DFT results

When monoclinic Sr4Sn2Sb3P (space group Cm) is calculated with SOGGA11-X (remark: doubtful: it includes the strain energy of another functional's geometry), the mixing energy relative to Sr2SnSb2 and Sr2SnP2 in the Cmc21 structure is 27.39 meV atom⁻¹.